[PBE] ScSb3Se2Te4, neutral vacancy on the Sb sublattice (V_Sb) (site 3 of 3) in a sheet, calculated in a cell of 20 atoms (remark: doubtful: the cell, or its vacuum, may be too small for this result): mean outward shift of the defect site's first shell of neighbours = 0.119 Å, largest shift of a host atom = 0.713 Å